DFT results

According to LDA, a neutral Cdᵢ center in orthorhombic CdO [Pmmn, No. 59] (24 atoms/cell) has a calculated E_LUMO − E_HOMO of 0.000 eV.
At the r²SCAN+rVV10+SOC level, monoclinic Pb₆S₅Te [C2/m, No. 12] shows a calculated E_LUMO − E_HOMO of 0.154 eV.
At the HSE06 level, a Be_Si center (site 2 of 3) in open-framework Si (Si24) (dopant: Be, 4.17%) shows a calculated E_LUMO − E_HOMO of 0.000 eV.
According to HSE06, a neutral Si vacancy in Sc2SiO5 [I41/amd] (32-atom cell) has a calculated E_LUMO − E_HOMO of 2.837 eV, a total spin moment ms of the cell of 4 Bohr magnetons and a largest local spin magnetic moment μ_spin of 0.744 Bohr magnetons.
At the HSE06 level, a Fe_Ge center in alpha-GeTe [R3m, No. 160] (dopant: Fe, 12.5%) shows a calculated E_LUMO − E_HOMO of 0.387 eV, a total spin moment ms of the cell of 4 Bohr magnetons and a largest local spin magnetic moment μ_spin of 3.529 Bohr magnetons.
According to PBE0-1/3, a Bi_Zn center (site 3 of 5) in monoclinic Zn₅Cd₃S₅Se₃ [Pm, No. 6] (1 out of 10) has a calculated E_LUMO − E_HOMO of 1.770 eV, a total spin moment ms of the cell of 1 Bohr magnetons and a largest local spin magnetic moment μ_spin of 0.323 Bohr magnetons.
According to HSE06, a neutral v_As center (next to 3 Au and 6 Ca) in trigonal AuCaAs [P31m, No. 157] (27 atoms/cell) has a calculated E_LUMO − E_HOMO of 0.000 eV.
At the BEEF-vdW level, a Lu_Pb center in beta-PbO₂ [P4₂/mnm, No. 136] (dopant: Lu, 12.5%) shows a calculated E_LUMO − E_HOMO of 0.000 eV.
According to HSE06, tetragonal Hg₄S₂SeTe [I4̄2m, No. 121] has a calculated E_LUMO − E_HOMO of 0.000 eV.
At the AM05 level, a neutral In vacancy (site 2 of 7) in In7GaP5As3 [P3m1] (48-atom cell) shows a calculated E_LUMO − E_HOMO of 0.000 eV.
According to PBEsol, a S_P center (next to 1 B) in orthorhombic Ga₂B₃P₅ [Imm2, No. 44] (1 out of 15) has a calculated E_LUMO − E_HOMO of 0.000 eV.
According to HSE06, Pb substituting for In (site 2 of 2) in In3GaAs4 [Pmm2] (1 in 12) has a calculated E_LUMO − E_HOMO of 0.000 eV.